Simulation summary

| compound | symmetry | system | method | remark | nuclear quadrupole coupling constant (NQCC) of gallium-69 [MHz] | net spin within the atom's Voronoi cell [electrons] |
|---|---|---|---|---|---|---|
| wurtzite GaN | P63mc | F on N's site next to a vacancy of Ga, charge +2, spin 3/2, about Cs symmetry, nucleus: Ga with 4 N at 1.93 to 1.94 Å, 1.93 Å from the atom with the most spin, mean of 2 alike, the higher in isotropic coupling's size of 2 such | DD-PBE0 on HSE06 geometries | a state with opposed spins is lower; the ground state is unsure | 8.35 | -0.003 |